Calculated properties

At the AM05 level, Au₂NiSc₃ (space group #123) (remark: doubtful: it includes the strain energy of another functional's geometry) shows a ΔHf of -0.68 eV per atom.